platinum ditelluride (PtTe2) (space group #164), neutral Te-on-Pt antisite defect (Te_Pt), 27-atom host supercell, Te-rich regime
functional: GGA-PBE
remark: doubtful: it includes the strain energy of another functional's geometry
defect formation energy: 1.18 eV

In3AlP4 (space group P3m1), (11-20) surface, 10.2 Å film
functional: GGA-PBEsol
IP: 5.39 eV

Fe3Ni2 (space group C2/m), (110) surface, 11.2 Å film
functional: GGA-PBEsol
total magnetic moment per atom: 1.75 μB per atom

CoCuAl intermetallic (space group #107), (1 1 0) surface plane, t_film = 6.0 Å
functional: GGA-PBEsol
total magnetic moment per atom: 0.28 μB per atom